With rev-vdW-DF2, we obtain for the reaction CHCHCCHO* → CHCHCCH* + O* on Ir(100) (remark: the barrier may be too low, as DFT didn't follow the whole path) a C-O distance in the transition state (breaking bond) of 2.17 Å, a magnitude of the transition state's imaginary frequency (rigid slab) of 260 cm-1, a net Bader charge on the adsorbate in the transition state of -1.03 e and a zero-point correction to the forward barrier of -0.09 eV.